DFT results

crystal  space group  theory  lowest phonon frequency among zone-center optical and cell-doubling modes (dispersion-corrected r2SCAN) [cm⁻¹]
RbAgSe4  P212121  r²SCAN+rVV10  16
CsRbPtP2  Cmcm  r²SCAN+rVV10  30